| crystal | space group | case | method | remark | result |
|---|---|---|---|---|---|
| monoclinic ZrO2 | - | As_O, 3-fold Zr-coordinated O site, mean distance 2.09 Å, total magnetic moment 0 μB for q = +3 and 1 μB for q = +2, metastable configuration for q = +3 | HISS | it has rearranged away from the named sites; one charge is never the lowest (negative U); such values missed their lab check | relaxation energy in charge state +3, from the equilibrium geometry of charge state +2 1.84 eV; S (q = +3, from the q = +2 geometry) 35; effective phonon energy ħΩ in charge state +3, along the +3/+2 configuration coordinate 48 meV; relaxation energy in charge state +2, from the equilibrium geometry of charge state +3 1.52 eV; S (q = +2, from the q = +3 geometry) 54; effective phonon energy ħΩ in charge state +2, along the +3/+2 configuration coordinate 25 meV |
| α-Al2O3 | - | Sc_Al, overall spin moment 1 μB when the defect charge is +1, 0 μB when it is 0 | HSE06 hybrid DFT | from an extrapolated curve; such values missed their lab check | relaxation energy in charge state +1, from the equilibrium geometry of charge state 0 1.21 eV; S (q = +1, from the q = 0 geometry) 21 |
| monoclinic HfO2 | P21/c | C on O's site next to Sn on Hf's site, on the O site with 3 Hf neighbours at a mean 2.08 Å, net spin 0 μB at charge +2 and 1 μB at charge +1, in a metastable form at charge +1 | r2SCAN meta-GGA | it has rearranged away from the named sites; one charge is never the lowest (negative U); from an extrapolated curve; such values missed their lab check | relaxation energy in charge state +1, from the equilibrium geometry of charge state +2 0.87 eV; S (q = +1, from the q = +2 geometry) 33 |
| 4H-SiC | P63mc | Mg on Si's site next to a vacancy of Si, on the quasi-cubic site of Si and the quasi-cubic site of Si, net spin 1 μB at charge +1 and 0 μB at charge 0 | DD-r²SCAN | the spin is unsure; may be a broken-symmetry spin state; the same atoms are lower as another defect; such values missed their lab check | relaxation energy in charge state +1, from the equilibrium geometry of charge state 0 0.35 eV; S (q = +1, from the q = 0 geometry) 5.8; effective phonon energy ħΩ in charge state +1, along the +1/0 configuration coordinate 52 meV; relaxation energy in charge state 0, from the equilibrium geometry of charge state +1 0.44 eV; S (q = 0, from the q = +1 geometry) 6.7; effective phonon energy ħΩ in charge state 0, along the +1/0 configuration coordinate 59 meV |
| wurtzite AlN | P63mc | interstitial N, net spin 1 μB at charge +2 and 2 μB at charge +1 | HSE06 hybrid DFT | such values missed their lab check | relaxation energy in charge state +2, from the equilibrium geometry of charge state +1 0.99 eV; S (q = +2, from the q = +1 geometry) 26; effective phonon energy ħΩ in charge state +2, along the +2/+1 configuration coordinate 32 meV; relaxation energy in charge state +1, from the equilibrium geometry of charge state +2 1.58 eV; S (q = +1, from the q = +2 geometry) 25; effective phonon energy ħΩ in charge state +1, along the +2/+1 configuration coordinate 59 meV |
| ordered Hf0.5Zr0.5O2 | No. 7 | Ge_Hf, overall spin moment 1 μB when the defect charge is -1, 0 μB when it is -2 | HSE06 hybrid DFT | one charge is never the lowest (negative U); such values missed their lab check | relaxation energy in charge state -1, from the equilibrium geometry of charge state -2 1.28 eV; S (q = -1, from the q = -2 geometry) 26; effective phonon energy ħΩ in charge state -1, along the -1/-2 configuration coordinate 45 meV; relaxation energy in charge state -2, from the equilibrium geometry of charge state -1 1.26 eV; S (q = -2, from the q = -1 geometry) 27; effective phonon energy ħΩ in charge state -2, along the -1/-2 configuration coordinate 41 meV |
| monoclinic Ga2O3 | - | Cd_Ga, Ga site with 6 O ligands, mean bond length 2.00 Å, net spin moment 1 μB when the charge is 0 and 0 μB when it is -1 | HISS | such values missed their lab check | relaxation energy in charge state 0, from the equilibrium geometry of charge state -1 0.99 eV; S (q = 0, from the q = -1 geometry) 27; effective phonon energy ħΩ in charge state 0, along the 0/-1 configuration coordinate 30 meV; relaxation energy in charge state -1, from the equilibrium geometry of charge state 0 1.35 eV; S (q = -1, from the q = 0 geometry) 32; effective phonon energy ħΩ in charge state -1, along the 0/-1 configuration coordinate 37 meV |